Simulation summary

compound & case & method & remark & average length of the stretching bonds [Å] \\
\hline
amorphous SiO$_{2}$ surface with 4.1 OH groups per nm² & band of the Si-O stretch of OH bonded to Si (the lower in wavenumber of 2 such; one mode per cell) at the reacting site before the step O-H* + O-Hf(C5H5)(NMe2)2* → (O)2Hf(C5H5)(NMe2)* + HNMe2 (earlier: HfCp(NMe2)3 binds at O-H and loses NMe2 as HNMe2), 1.5 nm² cell & DFT-PBEsol & one small patch, and a learned potential made the glass & 1.646 \\